Computed values

According to RPBE//rev-vdW-DF2, AlCl(ads) on Rh(100) (surface cell area 1.16 nm²) (remark: not checked against measurements; the surface itself rearranges) has an integral adsorption energy per adsorbate at 12.9 nm⁻² (negative if bound) of -2.25 eV.
According to RPBE//rev-vdW-DF2, an adlayer of MoO3 on Mo(111) (1.2 nm² cell) (remark: not checked against measurements; at best metastable in rev-vdW-DF2) has an integral adsorption energy per adsorbate at 5.0 nm⁻² (negative if bound) of -4.39 eV.
According to RPBE//rev-vdW-DF2, an adlayer of vtms on Al/Cu-terminated η2-CuAl(001) (axes b < c < a) (1.48 nm² cell, vtms: vinyltrimethylsilane, SiC5H12) (remark: not checked against measurements; the surface itself rearranges; a forced packing, past saturation) has an integral adsorption energy per adsorbate at 3.4 nm⁻² (negative if bound) of 0.87 eV.
At the optB88-vdW//rev-vdW-DF2 level, CO(ads) on Ir(100) (surface cell area 1.19 nm²) (remark: the surface itself rearranges; a forced packing, past saturation) shows an integral adsorption energy per adsorbate at 18.5 nm⁻² (negative if bound) of -0.63 eV.